the aqueous half-reaction [Ti(OH)4(H2O)2] + H⁺ + e⁻ ⇌ [Ti(OH)3(H2O)3] was studied in ωB97M-V/C-PCM//B3LYP-D4 with no outer waters (remark: the same calculation in ωB97M-V/SMD missed its lab check), where its standard reduction potential E° versus the standard hydrogen electrode equals -0.43 V.